Computed values

r²SCAN predicts that AuCaSrN (Cmcm, #63) has a bulk modulus of 57 GPa.